* CaPtGeO6 (P-31c), at 300 K: r2SCAN κ_L 9.6 W m⁻¹ K⁻¹, isotopically pure lattice thermal conductivity 9.7 W m⁻¹ K⁻¹, lattice thermal conductivity κ_L for 100 nm grains 6.3 W m⁻¹ K⁻¹, lattice thermal diffusivity 3.8 mm²/s, heat capacity at constant volume (C_v) 2.49 MJ/(m³ K), heat-capacity-weighted anharmonic linewidth-to-frequency ratio in percent 1.3
* α-silver gallium oxide (R-3m), at T = 600 K: r2SCAN κ_L 9.8 W m⁻¹ K⁻¹, isotopically pure lattice thermal conductivity 9.9 W m⁻¹ K⁻¹, lattice thermal conductivity κ_L for 100 nm grains 7.6 W m⁻¹ K⁻¹, lattice thermal diffusivity 3.0 mm²/s, heat capacity at constant volume (C_v) 3.25 MJ/(m³ K), heat-capacity-weighted anharmonic linewidth-to-frequency ratio in percent 3.7
* Be4BaLi2O6 (P4/ncc), at T = 300 K: r2SCAN a-axis lattice thermal conductivity 5.0 W m⁻¹ K⁻¹, lattice thermal conductivity along the b axis 5.0 W m⁻¹ K⁻¹, lattice thermal conductivity along the c axis 4.2 W m⁻¹ K⁻¹
* GaIr2Nb2Sb (I-42d), at T = 600 K: r2SCAN a-axis lattice thermal conductivity 9.3 W m⁻¹ K⁻¹, lattice thermal conductivity along the b axis 9.3 W m⁻¹ K⁻¹, lattice thermal conductivity along the c axis 8.5 W m⁻¹ K⁻¹
* WLi4O5 (P-1), at T = 300 K: r2SCAN κ_L 2.4 W m⁻¹ K⁻¹, isotopically pure lattice thermal conductivity 2.5 W m⁻¹ K⁻¹, lattice thermal conductivity κ_L for 100 nm grains 2.0 W m⁻¹ K⁻¹, lattice thermal diffusivity 0.70 mm²/s, heat capacity at constant volume (C_v) 3.47 MJ/(m³ K), heat-capacity-weighted anharmonic linewidth-to-frequency ratio in percent 5.9
* Y2CBr2 (R-3m), at T = 300 K: r2SCAN+rVV10 κ_L 6.9 W m⁻¹ K⁻¹, isotopically pure lattice thermal conductivity 7.0 W m⁻¹ K⁻¹, lattice thermal conductivity κ_L for 100 nm grains 4.6 W m⁻¹ K⁻¹, lattice thermal diffusivity 4.3 mm²/s, heat capacity at constant volume (C_v) 1.60 MJ/(m³ K), heat-capacity-weighted anharmonic linewidth-to-frequency ratio in percent 1.7
* NbCoSr4O8 (Cmmm), at T = 300 K: r2SCAN+U κ_L 6.7 W m⁻¹ K⁻¹, isotopically pure lattice thermal conductivity 6.7 W m⁻¹ K⁻¹, lattice thermal conductivity κ_L for 100 nm grains 4.3 W m⁻¹ K⁻¹, lattice thermal diffusivity 2.7 mm²/s, heat capacity at constant volume (C_v) 2.49 MJ/(m³ K), heat-capacity-weighted anharmonic linewidth-to-frequency ratio in percent 1.9
* Ga4MnZnSe8 (C2), at T = 600 K: r2SCAN+rVV10 a-axis lattice thermal conductivity 2.7 W m⁻¹ K⁻¹, lattice thermal conductivity along the b axis 3.6 W m⁻¹ K⁻¹, lattice thermal conductivity along the c axis 2.5 W m⁻¹ K⁻¹